Calculated properties

Q: What does r2SCAN+rVV10 give for an isolated slab with 12 metal-atom layers built from bulk ferroelectric Pca21 ZrO₂ in the (011) orientation (polarized along c, with OH⁻ and H⁺ bound to the positive and negative surfaces respectively, each at a coverage of 1 per 38 Å²) (remark: not checked against measurements; sensitive to the arrangement of H; the k-mesh can miss a band edge)?
A: The IE (positive polar face) is 6.91 eV, the ionisation energy I of the surface with negative bound charge is 5.65 eV, the electron affinity χ of the positively poled surface is 3.22 eV, the electron affinity E_vac − EC on the side with negative bound polarization charge is 1.96 eV and the theoretical electronic band gap (counting any surface states) is 3.69 eV.

Task: estimate the r2SCAN+rVV10 result for an isolated slab with 10 metal-atom layers built from bulk ferroelectric Pca21 Hf₀.₅Zr₀.₅O₂ in the (101) orientation (clean slab, c as the polar axis, Hf layers alternating with Zr layers) (remark: not checked against measurements; the k-mesh can miss a band edge).
Answer: IE (positive polar face) 3.94 eV, ionisation energy I of the surface with negative bound charge 6.71 eV, electron affinity χ of the positively poled surface 1.83 eV, electron affinity E_vac − EC on the side with negative bound polarization charge 4.59 eV and theoretical electronic band gap (counting any surface states) 2.11 eV

Q: What does HSE06 on r2SCAN+rVV10 geometries give for a free-standing (100) film of 4 cation layers cut from antipolar orthorhombic (Pbca) HfO2 (indexed on a 10.0 × 5.2 × 5.0 Å cell, bare) (remark: not checked against measurements; it may have no barrier to the lower form; only metastable; the k-mesh can miss a band edge)?
A: The IP (average of both sides) is 8.17 eV, the χ (mean of both faces) is 2.79 eV and the theoretical electronic band gap (counting any surface states) is 5.39 eV.